Computed values

When BeCd4SSe4 (R3m, rhombohedral) is calculated with PET-OMat-S (machine-learned potential), the E_f is -0.59 eV/atom. We ran HSE06 on La2RuTe (R-3m, rhombohedral) and found that its E_f is -0.90 eV/atom.